First-principles data

hybrid DFT (HSE06) run on Cs2CaTeS (space group Ima2) (remark: doubtful: the cell and its end members may not have kept one structure) finished: mixing energy relative to Cs2CaTe2 and Cs2CaS2 in the Ibam structure = 8.032 meV/atom